crystal  symmetry  theory  remark  result
MnSO3·3H2O  P21/c  r2SCAN+U+rVV10  -  hole mass (at 2° from c) 7.0 m_e
Ba4GdO8Sb  Cmmm  DFT-r2SCAN  -  electron mass (along a) 0.50 m_e; electron mass (along c) 0.51 m_e; electron mass (along b) 0.80 m_e
AsNiTh  I41md  DFT-r2SCAN  -  wavelength (dip in reflectance) 740 nm; reflectance (dip in reflectance) 44 %
CaF5Sb  C2/c  r2SCAN shifted to the HSE06 gap  -  refractive index at 589 nm (perpendicular to the bc plane) 1.61; refractive index at 589 nm (along b) 1.63; refractive index at 589 nm (along c) 1.67
NbRhP  P-62m  DFT-r2SCAN  -  absorption of a small sphere in water (400 to 700 nm) 11 μm²/μm³; absorption of a small sphere in water (700 to 1350 nm) 4.1 μm²/μm³
CuGa5LaPt  Imm2  DFT-r2SCAN  -  electrons per atom (filled shells, La 5d) 2.1; band centre from the Fermi level (filled shells, La 5d) -2.75 eV; electrons per atom (filled shells, La 4f) 0.2; band centre from the Fermi level (filled shells, La 4f) -1.55 eV; electrons per atom (filled shells, Pt 5d) 8.9; band centre from the Fermi level (filled shells, Pt 5d) -4.24 eV
Cs2ScTe4Y  P2/m  r2SCAN+rVV10  -  volume 37.2 Å³/atom
F6Li2U  P-31m  r2SCAN+U shifted to the HSE06 gap  -  refractive index at long wavelengths 1.54; electronic permittivity 2.36; refractive index at 589 nm 1.55; birefringence at long wavelengths 0.010; birefringence at 589 nm 0.011; Abbe number 70
BaZrF6  R-3m  DFT-HSE06  -  theoretical least direct gap 8.79 eV; theoretical band gap with spin-orbit coupling 8.78 eV
La4O4S3  Amm2  DFT-HSE06  -  theoretical least direct gap 3.39 eV; theoretical band gap with spin-orbit coupling 3.39 eV
Ag2Se4Sn3  C2/m  r2SCAN+rVV10  -  electron effective mass 0.23 m_e
LiI  Fm-3m  r2SCAN+rVV10  -  electron effective mass 0.57 m_e
SmGaSb2  C2221  DFT-HSE06  4f levels left out  theoretical band gap 0.00 eV
F7PuRb2  C2/c  DFT-r2SCAN  -  electron density of states mass 15 m_e; effective density of conduction states at 300 K 1.4e+21 per cm³; distance to the next conduction band of its spin 0.00 eV; distance to the conduction bottom of the other spin 0.84 eV; hole density of states mass 25 m_e; effective density of valence states at 300 K 3.2e+21 per cm³
Cd2BrCl3  Pm  r2SCAN+rVV10 shifted to the HSE06 gap  -  onset of direct absorption at 1 per μm 4.64 eV; theoretical onset above band gap 0.26 eV; onset of direct absorption at 10 per μm 5.51 eV; direct absorption at 589 nm 0.00 per μm; efficiency of an ideal solar cell 0.5 μm thick by direct absorption 0.0 %
LaRh3Sb  Cmcm  DFT-r2SCAN  -  mean Bader charge (La) 1.50 e; mean Bader charge (Rh) -0.59 e; mean Bader charge (Sb) 0.26 e
LaPPt  P63/mmc  DFT-r2SCAN  -  electrons per atom (filled shells, La 5d) 2.0; band centre from the Fermi level (filled shells, La 5d) -3.35 eV; electrons per atom (filled shells, La 4f) 0.2; band centre from the Fermi level (filled shells, La 4f) -2.36 eV; electrons per atom (filled shells, Pt 5d) 8.9; band centre from the Fermi level (filled shells, Pt 5d) -3.87 eV
Ga3InLa2Rh4  P-4m2  DFT-r2SCAN  -  shear modulus 29.8 GPa; Young's modulus 82.6 GPa; Poisson ratio 0.39; density 8.61 g/cm³; hydrostatic bulk modulus 121 GPa; universal anisotropy index 0.19
O7Pr3Re  Cmcm  DFT-r2SCAN  4f levels left out; 4f moments left out  gap slope with pressure -1.7 meV/GPa; theoretical gap slope with log volume 0.22 eV; theoretical least direct gap slope with log volume 0.07 eV; log moment slope with log volume 0.30; hydrostatic bulk modulus 134 GPa
Fe5Ta4Ti  P4/mmm  DFT-r2SCAN  -  interband ε2 (0.5 eV) 35; interband ε2 (0.75 eV) 20; interband ε2 (1 eV) 24; interband ε2 (1.25 eV) 27; interband ε2 (1.5 eV) 26; interband ε2 (2 eV) 24
C22H17N  C2  r2SCAN+rVV10  -  bulk modulus 12 GPa
Fe3(PO4)4  P21/c  r2SCAN+U  -  formation energy -1.94 eV/atom
Al3CaIr2  Cmcm  DFT-r2SCAN  -  interband ε2 (3 eV) 6.2; interband ε2 (5 eV) 8.5
La2Ni3Ga4Al  P-4m2  DFT-r2SCAN  -  mean Bader charge (La) 1.50 e; mean Bader charge (Ni) -0.67 e; mean Bader charge (Ga) -0.54 e; mean Bader charge (Al) 1.20 e